the reaction Si3H8* → SiH3SiH2* + SiH3* on Ni-terminated δ-Ni2Si(100) (axes b < a < c) precovered with 5.7 Cl per nm² (1.05 nm² cell) was studied in harmonic transition-state theory on optB88-vdW//rev-vdW-DF2 (remark: the same calculation in rev-vdW-DF2 missed its lab check on clean surfaces' barriers; only an estimate, as no saddle converged), where its log10 of the unblocked reaction probability per gas-surface encounter at 300 °C (no blocking by the layer) equals -0.9.
Within harmonic transition-state theory on RPBE//rev-vdW-DF2, the elementary step TaF5* → TaF4* + F* on TaSi2(10-12) (Si termination) with CH3 pre-adsorbed at 6.5 per nm² (1.53 nm² cell) (remark: the surface itself rearranges; the layer rearranges into a higher form than its reference, and a lower one may exist; getting through the layer probably has a higher barrier; may be too fast, as any rise to the separated fragments isn't counted) is found to have a log10 of the unblocked reaction probability per gas-surface encounter at 300 °C (no blocking by the layer) of -20.4.
Within harmonic transition-state theory on RPBE//rev-vdW-DF2, the reaction MoH2Cp2* → MoHCp2* + H* on Mo(110) (remark: it probably has a faster way to split) is found to have a log10 of the fraction of gas-phase collisions with the surface that lead to reaction at 300 °C of 0.0.
the reaction HI* → H* + I* on Ru(0001) precovered with 1.3 dmbd per nm² (1.59 nm² cell, dmbd: 2,3-dimethylbutadiene) was studied in harmonic transition-state theory on optB88-vdW//rev-vdW-DF2 (remark: the same calculation in rev-vdW-DF2 missed its lab check on clean surfaces' barriers; any barrier to entering the layer is left out), where its log10 of the unblocked reaction probability per gas-surface encounter at 300 °C (no blocking by the layer) equals 0.0.
the reaction AlCl3* → AlCl2* + Cl* on Al-terminated RuAl(100) precovered with 11.2 CO per nm² (1.07 nm² cell) was studied in harmonic transition-state theory on RPBE//rev-vdW-DF2 (remark: the saddle has no imaginary mode on a rigid slab; the layer rearranges into a higher form than its reference, and a lower one may exist; may be too fast, as any rise to the separated fragments isn't counted), where its log10 of the unblocked reaction probability per gas-surface encounter at 300 °C (no blocking by the layer) equals -41.8.
the reaction Sc(N(CH3)2)3* → Sc(N(CH3)2)2* + N(CH3)2* on Al/Sc-terminated Al3Sc(111) precovered with 3.4 N(CH3)2 per nm² (2.03 nm² cell) was studied in harmonic transition-state theory on rev-vdW-DF2 (remark: this method missed its lab check on clean surfaces' barriers; the layer rearranges into a higher form than its reference, and a lower one may exist; may be too fast, as any rise to the separated fragments isn't counted), where its log10 of the unblocked reaction probability per gas-surface encounter at 300 °C (no blocking by the layer) equals -6.9.
the reaction Ni(CH2CHCH2)(Cp)* → Ni(CH2CHCH2)* + (Cp)* on Al/Ni-terminated NiAl(110) precovered with 5.3 CH3 per nm² (0.94 nm² cell) was studied in harmonic transition-state theory on RPBE//rev-vdW-DF2 (remark: the saddle has no imaginary mode on a rigid slab; a lower path may have been missed; DFT didn't follow the whole path; may be too fast, as any rise to the separated fragments isn't counted), where its log10 of the unblocked reaction probability per gas-surface encounter at 300 °C (no blocking by the layer) equals -25.6.
the reaction ScCp3* → Sc(cyclo[CCHCHCHCH])Cp2* + H* on Sc/Si-terminated ScSi(010) (axes c < a < b) was studied in harmonic transition-state theory on optB88-vdW//rev-vdW-DF2 (remark: the same calculation in rev-vdW-DF2 missed its lab check on barriers), where its log10 of the fraction of gas-phase collisions with the surface that lead to reaction at 300 °C equals 0.0.
the reaction HCHO* → CH2* + O* on Ir(111) precovered with 1.9 (Cp) per nm² (1.61 nm² cell) was studied in harmonic transition-state theory on rev-vdW-DF2 (remark: this method missed its lab check on clean surfaces' barriers; the layer has a lower arrangement that the search missed; any barrier to entering the layer is left out), where its log10 of the unblocked reaction probability per gas-surface encounter at 300 °C (no blocking by the layer) equals -4.4.
the reaction Rh(EtCp)(chd)* → Rh(chd)* + (EtCp)* on Rh(211) precovered with 7.3 CO per nm² (1.78 nm² cell, chd: 1,3-cyclohexadiene) was studied in harmonic transition-state theory on RPBE//rev-vdW-DF2 (remark: the barrier may be far too high, as the path may not begin at the reactant's lowest pose; a lower path may have been missed; may be too fast, as any rise to the separated fragments isn't counted), where its log10 of the unblocked reaction probability per gas-surface encounter at 300 °C (no blocking by the layer) equals -37.9.
the reaction SiH4* → SiH3* + H* on Si-terminated tetragonal MoSi2(112) precovered with 3.6 (Cp) per nm² (1.65 nm² cell) was studied in harmonic transition-state theory on RPBE//rev-vdW-DF2 (remark: the barrier may be too high, as the path starts above the reactants' lowest state; the layer rearranges into a higher form than its reference, and a lower one may exist; the search may have missed a lower arrangement of the layer), where its log10 of the unblocked reaction probability per gas-surface encounter at 300 °C (no blocking by the layer) equals -16.9.
Within harmonic transition-state theory on RPBE//rev-vdW-DF2, SiHCl3* dissociation into SiHCl2* and Cl* on Si-terminated NbSi2(10-12) with 11.7 preadsorbed F atoms per nm² (1.53 nm² cell) (remark: the layer has a lower arrangement that the search missed; the barrier may be too high, as the path starts above the reactants' lowest state; the surface itself rearranges; counts from the reactant's rearranged layer; the top may be too high, as its layer is in a higher form than the reactant's; may include a further rebuilding of the surface) is found to have a log10 of the unblocked reaction probability per gas-surface encounter at 300 °C (no blocking by the layer) of -24.1.
the reaction Co(EtCp)2* → Co(cyclo[C(CHCH3)CHCHCHCH])(EtCp)* + H* on Si-terminated CoSi2(111) precovered with 8.1 H per nm² (1.49 nm² cell) was studied in harmonic transition-state theory on optB88-vdW//rev-vdW-DF2 (remark: the same calculation in rev-vdW-DF2 missed its lab check on clean surfaces' barriers; the layer has a lower arrangement that the search missed; any barrier to entering the layer is left out; may be too fast, as any rise to the separated fragments isn't counted), where its log10 of the unblocked reaction probability per gas-surface encounter at 300 °C (no blocking by the layer) equals -3.1.
Within harmonic transition-state theory on RPBE//rev-vdW-DF2, the reaction TiBr4* → TiBr3* + Br* on Si-terminated C54-TiSi2(111) precovered with 17.6 H per nm² (1.36 nm² cell) (remark: the layer has a lower arrangement that the search missed; the surface itself rearranges; the search may have missed a lower arrangement of the layer; may include a further rebuilding of the surface; may be too fast, as any rise to the separated fragments isn't counted) is found to have a log10 of the unblocked reaction probability per gas-surface encounter at 300 °C (no blocking by the layer) of -18.2.